Simulation summary

[r2SCAN + T-matrix and Boltzmann transport] 4H-silicon carbide, substitutional Ga on the C site (Ga(C)), 4H, C(h) site, charge state +1, 2 unpaired electrons, free-carrier scattering neglected, defect concentration 1×10²⁰ cm⁻³, directionally averaged (remark: this method missed its lab check on dopants that give free carriers; the defect's scattering is probably a little low; leaves out scattering by the defect's spin or reorientation): phononic thermal conductivity k_ph at 200 K = 213 W m⁻¹ K⁻¹, phononic thermal conductivity k_ph at 400 K = 103 W m⁻¹ K⁻¹, phononic thermal conductivity k_ph at 600 K = 73.4 W m⁻¹ K⁻¹